First-principles data

Crystal	Symmetry	System	Method	Mean atomic volume [A^3/atom]
Zr2Hf2C3N	R-3m, no. 166	+0.5% biaxial strain in the (0001) plane	PET-OMat-S (machine-learned potential)	12.7